Within HSE06, a Pd-on-Si substitution (Pd_Si) in β-Si3N4 in P63/m (Q = +1, S = 1/2, point group ~Cs) is found to have a summed spin population Σρ(N) of 0.64 electrons, a summed spin population Σρ(Pd) of 0.34 electrons and a summed spin population Σρ(Si) of 0.03 electrons.